{"compound": "Sc2MgSe2Te2", "space_group": "C2", "method": "PET-MAD-S 1.6 (machine-learned potential)", "bulk modulus B [GPa]": 23}
{"compound": "K2Na2PoS", "space_group": "P4/nmm", "method": "TASK", "calculated direct band gap [eV]": 3.963}
{"compound": "Cs2BaTe2", "space_group": "Ibam", "system": "on the lattice of Cs2PbTe2", "method": "HSE", "remark": "doubtful", "effective mass of electrons [m_0]": 1.39}
{"compound": "IrSn2", "space_group": "Fm-3m", "method": "r²SCAN", "bulk modulus B [GPa]": 129}
{"compound": "CdPbHg4Se2Te4", "space_group": "C2", "method": "MACE-MPA-0+D3(BJ) (machine-learned potential)", "remark": "doubtful: it relaxed to a cell whose proportions differ from the given one's by over 8%", "G_Hill [GPa]": 10.73, "Hill-averaged Young's modulus [GPa]": 27.75, "VRH Poisson's ratio": 0.293, "aggregate compressional wave velocity VP [km/s]": 2.103, "transverse wave speed cT in a polycrystalline solid [km/s]": 1.139, "θD^el [K]": 121.8}
{"compound": "TaTlCsCl6", "space_group": "P3m1", "system": "-3% biaxial strain in the (0001) plane", "method": "r2SCAN-L", "density of states within about 0.2 eV of the Fermi energy [states/eV per atom]": 1.048, "strain energy Es [meV/atom]": 10.21, "half-trace of the in-plane stress tensor (compression negative) [GPa]": -1.752}
{"compound": "ordered Hg0.2Cd0.8Se0.4Te0.6", "space_group": "R3m", "method": "Stillinger-Weber (force field)", "bulk modulus B [GPa]": 46}
{"compound": "Ga5RhU", "space_group": "P4/mmm", "system": "+2.4% uniaxial strain along [100]", "method": "optB86b-vdW", "calculated band gap Eg [eV]": 0.00}
{"compound": "InGdS2", "space_group": "R-3m", "method": "r²SCAN", "θD^el [K]": 240.7}
{"compound": "ZrSe3", "space_group": "P21/m", "system": "+2% biaxial strain in the (001) plane", "method": "r2SCAN-L", "calculated direct band gap [eV]": 1.026}
{"compound": "Ti3Te4", "space_group": "C2/m", "system": "at 4.5 GPa", "method": "GAM", "average volume per atom [Å3/atom]": 22.6}
{"compound": "Al6CuAgPt2", "space_group": "P3m1", "method": "rSCAN", "density of states within about 0.2 eV of the Fermi energy [states/eV per atom]": 0.187}